First-principles data

When ScNbCo4 (space group No. 216) is calculated with DFT (LDA), the ΔHf is -0.32 eV per atom.